Simulation summary

Q: What does DFT-PBE give for the (11-20) surface of GaInAsSb in P3m1 (6.5 Å film)?
A: The ionization potential (IP) is 4.90 eV.

Q: What does HSE06@PBE give for the (001) surface of SrTe2 in Pa-3 (7.9 Å film)?
A: The ionization potential (IP) is 5.64 eV.

Q: What does DFT (LDA) give for the (001) face of rutile-type SiO2 (6.7 Å film)?
A: The ionization potential (IP) is 6.99 eV.
In the lab, SiO2 (amorphous) shows an ionisation energy of 9.4 eV.

Q: What does r2SCAN+D3(BJ) give for a free-standing 2D crystal of Sn3ZnO4 in Pmm2 (2 layers) (remark: doubtful)?
A: The ionization potential (IP) is 4.10 eV.

Q: What does TPSS give for the (11-20) surface of AlBN2 in P3m1 (7.1 Å film)?
A: The ionization potential (IP) is 4.92 eV.

Task: estimate the DFT-PBEsol result for the (100) face of SrCu2O3 in Cmmm (3.9 Å film).
Answer: ionization potential (IP) 4.52 eV

Q: What does PW91 give for the (110) face of zinc-blende AlP (9.7 Å film)?
A: The ionization potential (IP) is 5.61 eV.

Task: estimate the vdW-DF-cx result for a free-standing 2D crystal of Pt4SSe7 in Pm (1 layer) (remark: doubtful).
Answer: ionization potential (IP) 5.78 eV

Task: estimate the DFT-PBE result for the (010) surface of α-SnS in Pnma (8.1 Å film).
Answer: ionization potential (IP) 5.07 eV
Experiment gives SnS (Pnma) an ionisation energy of 4.71 eV (single crystal, 300 K, XPS).

Q: What does PBE0@PBE give for the (110) face of B1 MgO (7.5 Å film)?
A: The ionization potential (IP) is 6.36 eV.
In the lab, MgO (Fm-3m) shows an ionisation energy of 9.1 eV (UPS).

Task: estimate the HSE06@PBE result for the (010) face of GeSi2N4 in P2_1/m (5.9 Å film).
Answer: ionization potential (IP) 7.05 eV

Q: What does rev-vdW-DF2 give for a sheet of MoSeTe in P63mc (3 layers) (remark: doubtful)?
A: The ionization potential (IP) is 5.73 eV.

Q: What does DFT (LDA) give for the (100) face of InAl2SbAs2 in Imm2 (4.2 Å film)?
A: The ionization potential (IP) is 5.27 eV.

Q: What does DFT-PBEsol give for the (0001) surface of InGaO3 in R-3 (4.8 Å film)?
A: The ionization potential (IP) is 5.42 eV.

Q: What does DFT (LDA) give for the (001) face of HfGeO4 in I4_1/a (7.9 Å film)?
A: The ionization potential (IP) is 7.73 eV.

Task: estimate the DFT (LDA) result for the (110) face of zinc-blende SiGe (15.7 Å film, hydrogen-capped).
Answer: ionization potential (IP) 4.51 eV